With ωB97M-V without VV10//ωB97X-D3(BJ), we obtain for gaseous TiCl3Br (name: bromotrichlorotitanium) (remark: not checked against measurements) a mean static electronic polarizability of 15.1 Å³.